Simulation summary

Task: estimate the r2SCAN on r2SCAN+rVV10 geometries result for a freestanding (001)-oriented monoclinic ZrO<sub>2</sub> (P21/c) thin film with a thickness of 6 cation layers (HCl uptake: 2 per 27 Å² per face) (remark: not checked against measurements; sensitive to the arrangement of H).
Answer: magnitude of the difference between its faces' vacuum levels 0.01 eV

Task: estimate the r2SCAN+rVV10 result for a free-standing (101) film of 5 cation layers cut from tetragonal (P42/nmc) Hf0.5Zr0.5O2 (indexed on a 3.6 × 3.6 × 5.2 Å cell, Hf and Zr in alternate planes, with 6 H2O taken up on each face per 45 Å² cell) (remark: not checked against measurements; some molecules are loosely bound and turn easily; sensitive to the arrangement of H).
Answer: magnitude of the difference between its faces' vacuum levels 0.07 eV and change in ionisation energy from the bare film (from the bulk band edge, mean of both faces) -1.91 eV

Task: estimate the PBEsol on r2SCAN+rVV10 geometries result for a free-standing (111) film of 5 cation layers cut from monoclinic (P21/c) HfO2 (with 4 H2O taken up on each face per 49 Å² cell) (remark: not checked against measurements; sensitive to the arrangement of H).
Answer: magnitude of the difference between its faces' vacuum levels 0.00 eV